Simulation summary

Formula & Case & Method & Remark & Result \\
\hline
H interstitial defect in amorphous InGaZnO$_{4}$ & - & r2SCAN + transition-state theory & a learned potential made the glass; the activation energy is too high, to judge by measurements & standard deviation over samples of the activation energy of the defect's diffusivity (charge +1, 100 to 400 °C) 0.11 eV \\
OH-terminated amorphous SiO$_{2}$ (4.1 OH nm⁻²) & reaction O-H* + Ru(chd)(CO)3 → O-Ru(CO)3(chd·H)* (Ru(chd)(CO)3 = tricarbonyl(1,3-cyclohexadiene)ruthenium) at a full inhibitor layer of bis(dimethylamino)dimethylsilane (bound by SiMe2(NMe2)2 + H* → SiC4H12N* + C2H7N; 2.1 per nm²), less one molecule per cell,, simulation cell cross-section 1.45 nm² & optB88-vdW//r2SCAN+rVV10 & not checked against measurements; one patch of a glass that a learned potential made; the reference layer relaxed to a lower form; the slab has a lower form & reaction energy (from the separated reactants to the adsorbed products) -0.42 eV \\